Computed values

Formula; Space group; Theory; Computed band-gap energy [eV]
CsIn2GaTh3Te3; Cm, #8; HSE06 hybrid DFT; 0.00
Pt2Nb11N10; R3m, #160; r2SCAN meta-GGA; 0.00
La6Ac2O10NF; Pm, #6; r2SCAN meta-GGA; 2.99
Na2NbSbO6; R3, #146; HSE06 hybrid DFT; 4.50